Hf2ReAg (P4/mmm, tetragonal) by r2SCAN+rVV10 → volume 18.4 Å³ per atom